DFT results

We ran rev-vdW-DF2 on Ta(NH)I adsorbed on the N-terminated (10-11) surface of ε-TaN and found that its d_min(Ta–N), adsorbate Ta to surface N is 2.06 Å, its minimum Ta-Ta bond length between adsorbate and surface is 2.77 Å, its d_min(N–Ta), adsorbate N to surface Ta is 2.15 Å, its intra-adsorbate Ta–I bond length is 2.68 Å, its intra-adsorbate Ta–N bond length is 2.03 Å and its intra-adsorbate N–H bond length is 1.03 Å.